crystal, system, theory, remark, result
gas-phase DEA channel AsH2(CF3) + e⁻ → AsH2⁻ + CF3, -, CCSD(T)//ωB97X-D3(BJ), not checked against measurements, "Eth (thermochemical, 0 K) 1.47 eV"
SiON wet-etch step in which F⁻ cleaves the Si-N bond of the model cluster Si(OSiH3)2(NH2)-NHSiH3 in water, "with 3 extra explicit water molecules and 1 M etchant, via an associative route", LC-ωPBE-D3(BJ)/SMD//B3LYP-D4, this method missed its lab check, "Gibbs free energy of the reactant complex relative to the separated reactants at 25 °C 35.4 kJ/mol; G_rel of the 1st TS (forming Si–F bond, 25 °C, zero at separated reactants) 48.7 kJ/mol; ΔG of the first intermediate (adduct) vs. separated reactants at 25 °C 34.2 kJ/mol; ΔG of TS2 vs. separated reactants (H transfer, 25 °C) 53.5 kJ/mol; second-intermediate free energy referenced to the free reactants (adduct, 25 °C) 48.5 kJ/mol; Gibbs free energy change from the separate reactants to transition state 3 (forming the Si–O bond and transferring H) at 25 °C 89.3 kJ/mol"
amorphous phase of InGaZnO4 (270 K/ps quench), "Ga atom (bonded to 4 O; 3.23 Å from the defect) at an O vacancy holding one H (charge -1; as H on metal; the missing O was bonded to 2 In and 2 Zn; nearest metals Zn at 1.7 Å, Zn at 1.9 Å, In at 2.7 Å, In at 2.7 Å and Ga at 3.2 Å)", HSE06 on r2SCAN geometries, "such values missed their lab check; a learned potential made the glass; metals trap two of the electrons, and in HSE06 such forms are almost never as stable as charge +1; includes a lasting rearrangement of the glass", ⁷¹Ga quadrupole coupling constant (C_Q) 27.0 MHz
polar Pca2₁ phase of ZrO2 with 6.25 cat.% Ba and compensating vacancies on 3.12% of O sites, "single-domain (111) epitaxial film at 0% in-plane biaxial strain, single Zr30Ba2O62 SQS, 1 ∥ long axis, 3 ∥ polarization defined relative to the fluorite phase", r2SCAN meta-GGA, not checked against measurements, C11 313 GPa; C22 309 GPa; C33 326 GPa; C23 101 GPa; C13 91 GPa; C12 111 GPa
2:1:2 amorphous In-Ga-Zn oxide (In:Ga:Zn atomic ratio), -, TASK, a learned potential made the glass; not checked against measurements, average conduction-band electron effective mass 0.275 m0
the reaction O2* → 2 O* on Ru(0001) precovered with 1.3 chd per nm², "1.59 nm² cell, chd: 1,3-cyclohexadiene", harmonic transition-state theory on r2SCAN+rVV10//rev-vdW-DF2, the same calculation in rev-vdW-DF2 missed its lab check on clean surfaces' barriers; the search may have missed a lower arrangement of the layer; the saddle is mainly another motion than the bond's breaking, "log10 of the site-normalized backward rate constant in s⁻¹ at unit coverages, 300 °C -22.0"
"dried a-SiO2 with strained, exposed Si sites and 1.4 free OH/nm²", "GeH4 adsorbed, simulation cell cross-section 1.45 nm²", transition-state theory on rev-vdW-DF2//r2SCAN+rVV10, not checked against measurements; one patch of a glass that a learned potential made; the slab has a lower form, Arrhenius activation energy for molecular desorption (250 °C) 0.17 eV; log10 of the rate constant for non-dissociative desorption in s⁻¹ at 150 °C 12.0; log10 of the rate constant for non-dissociative desorption in s⁻¹ at 250 °C 12.4; log10 of the rate constant for non-dissociative desorption in s⁻¹ at 350 °C 12.6; log10 of the rate constant for non-dissociative desorption in s⁻¹ at 450 °C 12.8
bilayer of α-In2Se3-type Ga2Se3 (fourfold side up) on α-In2Se3-type Ga2Se3 (fourfold side down) in AbBcA CaBbC stacking, "registry given bottom first, anions in caps", rev-vdW-DF2, not checked against measurements; sensitive to the choice of valence shells, energy relative to AbBcA BcAaB stacking 16.67 meV per unit cell; interlayer separation measured between the facing planes of atoms 3.168 Å
electron-impact dissociative attachment of ClF2 gas forming ClF and F⁻, -, ωB97M-V//ωB97X-D3(BJ), not checked against measurements, "Eth (thermochemical, 0 K) -2.59 eV"
product complex (PC) for the ligand exchange TaBr5(g) + AlCl3(g) → TaBr4Cl(g) + AlBrCl2(g), singlet state, ωB97X-D3(BJ), -, relative entropy at 298 K and 1 bar (vs. separated reactants) -165.4 J/(mol K); Ta···Cl separation in the additional bonding contact between the reactants 2.58 Å; Mayer bond index of the additional Ta–Cl bond joining the two reactants 0.53; Br···Al separation in the additional bonding contact between the reactants 2.38 Å; Mayer bond index of the additional Br–Al bond joining the two reactants 0.74; sum of Hirshfeld charges on the atoms of the first reactant 0.06 e
otherwise H-covered Si(110), "reaction SiHCl3(g) → SiHCl2* + Cl* (dissociative adsorption) at two bonded surface atoms (bare Ge and bare Ge), 1.25 nm² cell", HSE06-D3(BJ)//r2SCAN+rVV10, not checked against measurements, "E_ads of the unreacted molecule (negative = bound) -0.52 eV; overall reaction energy, from the separated reactants to the product -1.86 eV"
amorphous oxide with a metal composition of In:Ga:Zn = 3:1:1, "O atom (bonded to 1 In and 2 Ga; 3.67 Å from the defect) at interstitial H (charge -1; as a hydroxyl; nearest metals Ga at 2.4 Å, Zn at 2.7 Å, Ga at 2.8 Å, Zn at 2.8 Å and Zn at 3.0 Å)", r2SCAN meta-GGA, "such values missed their lab check; a learned potential made the glass; it may ionize in a larger cell; metals trap two of the electrons, and in HSE06 such forms are almost never as stable as charge +1; includes a lasting rearrangement of the glass", ¹⁷O quadrupolar coupling constant C_Q 5.16 MHz; electric field gradient asymmetry parameter 0.21
"dimerized Ge(100) (2×1) with a monolayer of H, one on each dimer atom", "C atom (in C9H24HfN3; bonded to 2 H, N and C; one of 3 alike) of the adsorbed product of the step Ge-H* + Hf(NEtMe)4 → Ge-Hf(NEtMe)3* + HNEtMe, surface coverage 0.78 nm⁻²", PBEsol ΔSCF on r2SCAN+rVV10 geometries, "its lab check passed, but had no case like this; the product may have lower forms", "EB(C 1s) (adsorbate-free surface E_vac = 0, calibrated to one experimental line) 290.61 eV"
reaction AlCpI2* → AlI2* + (Cp)* on Al-terminated Al3Ti(110), -, rev-vdW-DF2, -, d(Al–C) at the transition state for the bond being cleaved 2.44 Å; magnitude of the TS imaginary frequency with the slab atoms held fixed 29 cm-1; net adsorbate charge at the transition state from Bader analysis -1.29 e; ZPE difference between transition state and initial state -0.03 eV
F at the Σ9 (114)[1-10] symmetric tilt grain boundary in fcc Ir, "substituting for Ir 2.5 Å from the boundary plane, one solute atom per 1.25 nm²", r2SCAN meta-GGA, this method missed its lab check, energy change on moving the solute from a substitutional site in bulk Ir to the segregation site -1.30 eV
Ir(CH3C(O)CHC(CH2)O)(CO)2 adsorbed on a (110)-oriented IrAl substrate with a mixed Al/Ir terminating layer, -, rev-vdW-DF2, -, "q_ads (Bader) -1.80 e; adsorbate-induced work function change, one adsorbate per 1.79 nm² -0.14 eV; wavenumber of the stiffest harmonic adsorbate mode 3150 cm-1"